YCuSb (P6̄m2) by DFT-r2SCAN → mean atomic volume 21.9 Å^3/atom
LiV₂CS₂ (P3̄m1) by DFT-r2SCAN → mean atomic volume 12.6 Å^3/atom
Nb5MoC6 (Pmma) by DFT-r2SCAN → mean atomic volume 11.1 Å^3/atom
CaFe₂Ni₃ (P6/mmm) by DFT-PBEsol → mean atomic volume 13.7 Å^3/atom
Sr₂Pa₃Hf₅N₁₀ (C2/m), spin polarization neglected by DFT-r2SCAN → mean atomic volume 13.5 Å^3/atom
LuSc₃Sb₄ (Pm3̄m) by DFT-r2SCAN → mean atomic volume 26.2 Å^3/atom
K3IrO5 (P1), no spin by DFT-r2SCAN → mean atomic volume 17.5 Å^3/atom
Cs3Ga7Si6Sb4 (F-43m) by r2SCAN+rVV10 → mean atomic volume 25.3 Å^3/atom